When trigonal AuCuSn2 in P-3m1, No. 164 (+3% [1-100] uniaxial strain, lateral dimensions fixed) is calculated with PBEsol, the density of states within about 0.2 eV of the Fermi level is 0.331 states/eV per atom, the energy relative to the unstrained cell is 5.872 meV/atom and the uniaxial stress, positive in tension is 3.275 GPa.

When tetragonal Ti2PdZn in P4/mmm, No. 123 (-3% biaxial strain in (001), no Poisson relaxation) is calculated with r2SCAN, the density of states within about 0.2 eV of the Fermi level is 0.929 states/eV per atom and the mean Fermi velocity is 2.924 10⁵ m/s.

Experiment gives MnSb (P63/mmc) an ordered moment of 3.3 μB (powder, for Mn, 293 K, form factor extrapolated to H = 0, neutron diffraction). We ran PBE on hexagonal manganese monoantimonide in P63/mmc, No. 194 and found that its density of states within about 0.2 eV of the Fermi level is 0.685 states/eV per atom, its spin polarisation near the Fermi level is -21.79 % and its largest spin moment on one atom is 2.931 μB.

When tetragonal PbCr2GeO6 in P4mm, No. 99 is calculated with PBE, the density of states within about 0.2 eV of the Fermi level is 0.386 states/eV per atom, the spin polarisation near the Fermi level is 100 % and the largest spin moment on one atom is 2.387 μB.

We ran r2SCAN on orthorhombic ordered In1.5Al0.5NSb in Cmm2, No. 35 (at 3 GPa) and found that its density of states within about 0.2 eV of the Fermi level is 0.237 states/eV per atom.

When Pt6GeSi2 in P-62m is calculated with PBE, the density of states within about 0.2 eV of the Fermi level is 0.205 states/eV per atom.

When monoclinic CoAuSb4 in C2/m, No. 12 is calculated with PBE, the density of states within about 0.2 eV of the Fermi level is 0.578 states/eV per atom.

We ran PBEsol on Ta2RuN3 in P-62m and found that its density of states within about 0.2 eV of the Fermi level is 0.421 states/eV per atom.

When tetragonal Tl2SbBi in P4/mmm, No. 123 is calculated with PBE+D3(BJ), the density of states within about 0.2 eV of the Fermi level is 0.460 states/eV per atom, the shear modulus (Hill average) is 17.90 GPa, the Young's modulus (Hill average) is 47.25 GPa and the Poisson's ratio (Hill average) is 0.319.

When fluorite-type CoSi2 in Fm-3m is calculated with PBE, the density of states within about 0.2 eV of the Fermi level is 0.350 states/eV per atom and the mean Fermi velocity is 7.363 10⁵ m/s.

When a freestanding sheet of vanadium(IV) sulfide is calculated with LDA, the density of states within about 0.2 eV of the Fermi level is 0.624 states/eV per atom, the spin polarisation near the Fermi level is -17.28 % and the largest spin moment on one atom is 0.617 μB.

We ran LDA on trigonal GaAlCO in P3m1, No. 156 (uniaxial strain ε = +3.6% along [0001]) and found that its density of states within about 0.2 eV of the Fermi level is 0.092 states/eV per atom.

We ran PBEsol on monoclinic ordered HgS0.25Se0.5Te0.25 in Cm, No. 8 (lattice fixed to that of Pb4SSe2Te) and found that its density of states within about 0.2 eV of the Fermi level is 0.218 states/eV per atom.

We ran PBE on orthorhombic RuNbO4 in Cmmm, No. 65 (uniaxial strain ε = +2.4% along [010]) and found that its density of states within about 0.2 eV of the Fermi level is 0.757 states/eV per atom.

When cubic lanthanum metal in Im-3m, No. 229 (at 1 GPa) is calculated with r2SCAN, the density of states within about 0.2 eV of the Fermi level is 2.710 states/eV per atom and the mean Fermi velocity is 3.020 10⁵ m/s.

We ran PBEsol on hexagonal Sc2Ta2Al3 in P6/mmm, No. 191 (ε_biax = -0.5% in the (0001) plane) and found that its density of states within about 0.2 eV of the Fermi level is 0.582 states/eV per atom, its energy relative to the unstrained cell is 0.917 meV/atom and its mean in-plane stress, positive in tension is -1.459 GPa.

When Ge5Sn in I-4m2 is calculated with PBEsol, the density of states within about 0.2 eV of the Fermi level is 0.048 states/eV per atom.

We ran LDA on hcp Ag in P63/mmc (+0.75% biaxial strain in the (0001) plane) and found that its density of states within about 0.2 eV of the Fermi level is 0.296 states/eV per atom and its mean Fermi velocity is 13.07 10⁵ m/s.

When rhombohedral CoPt2Cu2 in R3m, No. 160 (+3% [11-20] uniaxial strain, lateral dimensions fixed) is calculated with PBEsol, the density of states within about 0.2 eV of the Fermi level is 0.820 states/eV per atom, the spin polarisation near the Fermi level is -54.20 %, the largest spin moment on one atom is 1.823 μB, the energy relative to the unstrained cell is 12.80 meV/atom and the uniaxial stress, positive in tension is 9.890 GPa.

When tetragonal Nb2Cr2CN in P4mm, No. 99 is calculated with PBEsol, the density of states within about 0.2 eV of the Fermi level is 0.430 states/eV per atom.

When Ba2CaOsO6 in Fm-3m (at 3 GPa) is calculated with LDA, the density of states within about 0.2 eV of the Fermi level is 0.638 states/eV per atom and the largest spin moment on one atom is 0.000 μB.

When tetragonal NaYAsBr in P4/mmm, No. 123 (ε_biax = -2% in the (001) plane) is calculated with PBEsol (remark: doubtful), the density of states within about 0.2 eV of the Fermi level is 0.034 states/eV per atom.

We ran PW91 on a freestanding sheet of ordered Sn0.5Ge0.5Te2 and found that its density of states within about 0.2 eV of the Fermi level is 0.643 states/eV per atom.

We ran PW91 on a freestanding sheet of TaVSe2S2 and found that its density of states within about 0.2 eV of the Fermi level is 0.485 states/eV per atom, its spin polarisation near the Fermi level is 14.85 % and its largest spin moment on one atom is 0.939 μB.

We ran PBE+D3(BJ) on 1T-palladium ditelluride and found that its density of states within about 0.2 eV of the Fermi level is 0.482 states/eV per atom, its mean Fermi velocity is 6.790 10⁵ m/s, its shear modulus (Hill average) is 31.79 GPa, its Young's modulus (Hill average) is 83.25 GPa, its elastic constant C11 is 127.2 GPa and its elastic constant C12 is 52.87 GPa.

We ran optB88-vdW on WVC2 in Pmm2 (+3% biaxial strain in the (001) plane) and found that its density of states within about 0.2 eV of the Fermi level is 0.765 states/eV per atom, its mean Fermi velocity is 2.925 10⁵ m/s, its energy relative to the unstrained cell is 36.47 meV/atom and its mean in-plane stress, positive in tension is 18.49 GPa.

We ran vdW-DF-cx on hexagonal close-packed magnesium metal (ε_biax = -0.8% in the (11-20) plane) and found that its density of states within about 0.2 eV of the Fermi level is 0.368 states/eV per atom, its energy relative to the unstrained cell is 0.885 meV/atom and its mean in-plane stress, positive in tension is -0.776 GPa.

When monoclinic TaNbCN in Pm, No. 6 (ε_biax = +2% in the (001) plane) is calculated with PW91, the density of states within about 0.2 eV of the Fermi level is 0.580 states/eV per atom, the energy relative to the unstrained cell is 18.93 meV/atom and the mean in-plane stress, positive in tension is 12.93 GPa.

We ran WC on trigonal barium silicide (+1.5% shear, axes [11-20] and [0001]) and found that its density of states within about 0.2 eV of the Fermi level is 0.368 states/eV per atom, its energy relative to the unstrained cell is 0.918 meV/atom and its shear stress is 0.797 GPa.

When PdNiSi in F-43m is calculated with LDA, the density of states within about 0.2 eV of the Fermi level is 0.608 states/eV per atom and the mean Fermi velocity is 6.674 10⁵ m/s.

We ran revPBE on δ-Sb2Te (ε_biax = +1% in the (0001) plane) (remark: doubtful) and found that its density of states within about 0.2 eV of the Fermi level is 0.080 states/eV per atom.

When rhombohedral Mn3FeSi4 in R3, No. 146 (+1.5% shear, axes [0001] and [11-20]) is calculated with PBE, the density of states within about 0.2 eV of the Fermi level is 0.996 states/eV per atom.